Compound  Symmetry  Theory  ΔE_f [eV atom⁻¹]
Cs2SnTe4Zn  I-42m  DFT-PBEsol  -0.63
ZrZn5Ga  P4/mmm  DFT (r2SCAN)  -0.03